Simulation summary

When a surface Ga atom (bonded to 3 As, and to N of the adsorbate; 0.2 Å below the adsorbate-free surface's top heavy atom) beside intact adsorbed SiMe2(NMe2)2 on pristine GaAs(110) (coverage 0.74 per nm²) is calculated with r2SCAN+rVV10, the shortest Ga–As bond length is 2.44 Å, the distance from Ga to its farthest bonded As neighbor is 2.54 Å and the d(Ga–N_ads) is 2.16 Å.

We ran RPBE//r2SCAN+rVV10 on the reaction GaCl3* + PEt3(g) → GaCl3(PEt3)* at a top Ga atom (originally bonded to 3 O) on bare β-Ga2O3(010) (1.37 nm² cell) (remark: not checked against measurements; a state may be metastable; the surface is metastable, as it has a lower form) and found that its reaction energy of ligand uptake is -0.17 eV.

We ran HSE06 ΔSCF on r2SCAN+rVV10 geometries on a surface In atom (bonded to 5 O, and to O of the adsorbate; 0.9 Å below the adsorbate-free surface's top heavy atom) beside intact adsorbed MeOH on adsorbate-free In2O3(111) in the bixbyite structure (coverage 0.56 per nm²) and found that its indium 3d5/2 core-electron binding energy shift (ΔCEBE) from the same level in the substrate is -0.11 eV.

When a nearest-neighbor Hf_{Al}–N_{O} pair in α-Al2O3 (charge +1, spin 1/2, about C1 symmetry, nucleus: Al with 5 O at 1.81 to 2.04 Å and 1 N at 1.93 Å, 1.93 Å from the atom with the most spin) is calculated with DD-PBE0 on HSE06 geometries (remark: the sign means little, as η is near 1), the quadrupole coupling constant C_Q(²⁷Al) is 4.32 MHz.

When La/V-codoped ZrO2 in the antipolar Pbca phase, 9.38 cation% La and 9.38 cation% V (stress-free, one quasi-random Zr26La3V3O64 cell) is calculated with HSE06 on r2SCAN+rVV10 geometries (remark: not checked against measurements; the polar phase is strongly distorted), the energy relative to the polar orthorhombic Pca2_1 phase is 57.2 meV per formula unit.

We ran LAK ΔSCF on r2SCAN geometries on an In atom (with a share of the trapped electrons; neighbours O at 2.13 and 2.21 Å; nearest metal Ga at 3.15 Å; 2.82 Å from the defect) at interstitial H (charge -1; as a hydroxyl; nearest metals Ga at 2.4 Å, In at 2.7 Å, In at 2.8 Å, Ga at 3.0 Å and Ga at 3.1 Å) in amorphous In-Ga oxide (In:Ga = 1:1) (remark: not checked against measurements; a learned potential made the glass; it may ionize in a larger cell; metals trap two of the electrons, and in HSE06 such forms are almost never as stable as charge +1; without the cell's charged background, about 0.2 eV higher per unit of positive charge) and found that its core-electron binding energy shift ΔCEBE of In 3d from the In mean in the defect-free film is -0.92 eV.

When an O atom (bonded to 1 In and 2 Zn; 2.76 Å from the defect) at interstitial H (charge -1; as H on metal; nearest metals In at 1.8 Å, In at 2.7 Å, Zn at 2.9 Å, In at 2.9 Å and Zn at 3.5 Å) in a-In-Zn-O (cation ratio In:Zn = 1:1) is calculated with DFT-r2SCAN (remark: such values missed their lab check; a learned potential made the glass; the structure isn't a minimum in HSE06; usually not the lowest form at this charge), the electric quadrupole coupling constant C_Q of the O-17 nucleus is 3.82 MHz and the quadrupolar asymmetry parameter η_Q is 0.76.

When Y on Zr's site next to interstitial H in monoclinic ZrO2 [P21/c] (charge -1, spin 1/2, about C1 symmetry, nucleus: Zr with 7 O at 2.08 to 2.26 Å, 3.24 Å from the atom with the most spin) is calculated with r2SCAN on HSE06 geometries (remark: not checked against measurements; this charge is never the stable one), the C_Q(⁹¹Zr) is -14.0 MHz.